Task: estimate the DFT-r2SCAN result for the (100) surface of FeCoPd2 (I4/mmm) (3.7 Å film).
Answer: D(E) averaged from about 0.2 eV below to about 0.2 eV above EF 0.667 states/eV per atom, spin polarisation near the Fermi level -50.33 % and maximum site-projected spin moment 3.346 μ_B

Task: estimate the HSE12s result for the (001) facet of Mg2LaY2 (Cmcm, no. 63) (8.2 Å thick).
Answer: D(E) averaged from about 0.2 eV below to about 0.2 eV above EF 1.131 states/eV per atom

Task: estimate the HISS result for Sc substituting for Zr in Ruddlesden-Popper Ba2ZrO4 (I4/mmm) (1 in 5).
Answer: calculated maximum gap around the Fermi energy 4.591 eV, calculated electronic gap between occupied and empty levels 0.953 eV, net μ_spin per cell 1 μ_B and maximum site-projected spin moment 0.435 μ_B

Q: What does PBEsol+SOC give for the (001) facet of FePt2 (I41/amd, no. 141) (5.7 Å thick)?
A: The E_vac − EF is 5.24 eV.

Task: estimate the DFT-HSE06 result for the (11-20) surface of BaNiO3 (P63mc) (5.6 Å film).
Answer: CBM depth below vacuum 3.05 eV

Task: estimate the DFT-r2SCAN result for the (100) facet of Sr2Pd (I4/mcm, no. 140) (7.4 Å thick).
Answer: mean nearest-neighbor separation 2.982 Å, separation of the film's two opposite outermost atomic planes 6.379 Å and minimum nearest-neighbour distance 2.955 Å

Q: What does GAM give for the (010) facet of RbCaBrI2 (P21/m, no. 11) (6.9 Å thick) (remark: doubtful: it includes the strain energy of another functional's geometry)?
A: The specific surface energy is 0.20 J/m^2.

Task: estimate the BEEF-vdW result for In substituting for V in A15 V3Pd (Pm-3n) (1 in 24) (remark: doubtful: it includes the strain energy of another functional's geometry).
Answer: substitution energy E_sub 0.53 eV

Task: estimate the SevenNet-l3i5 (machine-learned potential) result for the (100) facet of LaRh2P2 (P4/nmm, no. 129) (12.5 Å thick).
Answer: specific surface energy 0.95 J/m^2

Q: What does PET-OMAD-S (machine-learned potential) give for the (100) facet of NbIr2Cu (I4/mmm, no. 139) (5.9 Å thick)?
A: The specific surface energy is 2.87 J/m^2.

Task: estimate the DFT-HSE06 result for a neutral Pd vacancy defect in Ca2Pd2Cu (Immm, no. 71) (30-atom supercell, referenced to the pure elements) (remark: doubtful: it includes the strain energy of another functional's geometry).
Answer: formation energy 1.99 eV

Task: estimate the DFT-r2SCAN result for the (100) facet of ordered In0.5Ga0.5S0.5Se0.5 (Pmn21, no. 31) (11.7 Å thick).
Answer: specific surface energy 0.55 J/m^2

Task: estimate the DFT-r2SCAN result for InAlTe3 (P21/c, no. 14).
Answer: cell length a 7.517 Å, b lattice parameter 8.244 Å, unit-cell parameter c 13.48 Å, crystal density 4.978 g/cc, mean nearest-neighbor separation 2.665 Å and interaxial angle β in the conventional cell 123.0 deg

Q: What does DFT-HSE06 give for a neutral Mn vacancy (4-fold site) in YMn7O12 (Im-3) (40-atom cell) (remark: not the ground state)?
A: The D(E) averaged from about 0.4 eV below to about 0.4 eV above EF is 0.103 states/eV per atom, the spin polarisation near the Fermi level is 100 %, the net μ_spin per cell is 49 μ_B and the maximum site-projected spin moment is 3.693 μ_B.

Q: What does DFT-r2SCAN give for Ba3Ag8 (Immm, no. 71)?
A: The formation energy per atom is -0.22 eV per atom.

Task: estimate the vdW-DF-cx result for the (100) surface of LaRuFeSi2 (I-4m2) (6.2 Å film) (remark: doubtful: it includes the strain energy of another functional's geometry).
Answer: specific surface energy 2.24 J/m^2